| formula | space group | system | functional | unit-cell edge length a [Å] | average distance from the dopant site to its 8 nearest neighbors [Å] | ΔV_atom/V_atom [%] |
|---|---|---|---|---|---|---|
| Heusler Ni₂MnSb | #225 | Li dopant on a Ni site, 6.25% Li-doped | PBE | 6.076 | 2.672 | 0.540 |